Ta/N co-substituted anatase TiO2 with 2 Ta on the Ti sublattice and 2 N on the O sublattice per 8 f.u. (stress-free P2221 structure, lowest-energy arrangement identified) was studied in r2SCAN+rVV10 (remark: not checked against measurements), where its N contribution to the valence band maximum equals 0.62, its O contribution to the valence band maximum equals 0.26, its Ti contribution to the valence band maximum equals 0.09, its Ti contribution to the conduction band minimum equals 0.92 and its Ta contribution to the conduction band minimum equals 0.05.
P/N co-substituted anatase TiO2 with 2 P on the Ti sublattice and 2 N on the O sublattice per 8 f.u. (stress-free P21 structure, lowest-energy arrangement identified) was studied in r2SCAN+rVV10 (remark: not checked against measurements), where its N contribution to the valence band maximum equals 0.63, its O contribution to the valence band maximum equals 0.33 and its Ti contribution to the conduction band minimum equals 0.97.
Within r2SCAN+rVV10, O-deficient perovskite SrHfO3 with 1 O-site vacancy and 2 O-site N per 8 f.u. (stress-free P1 structure, lowest-energy arrangement identified) (remark: not checked against measurements) is found to have a N contribution to the valence band maximum of 0.50, an O contribution to the valence band maximum of 0.35, a Hf contribution to the valence band maximum of 0.07, a Sr contribution to the valence band maximum of 0.07, a Hf contribution to the conduction band minimum of 0.50 and a Sr contribution to the conduction band minimum of 0.21.
(N, F) co-doped SrTiO3 perovskite (1 N and 1 F on O sites per 4 f.u.) (min-energy config. found, stress = 0, SG Pm) was studied in r2SCAN+rVV10 (remark: not checked against measurements; functionals give different space groups), where its N contribution to the valence band maximum equals 0.44, its O contribution to the valence band maximum equals 0.44, its Ti contribution to the valence band maximum equals 0.07, its Sr contribution to the valence band maximum equals 0.05, its Ti contribution to the conduction band minimum equals 0.91 and its O contribution to the conduction band minimum equals 0.06.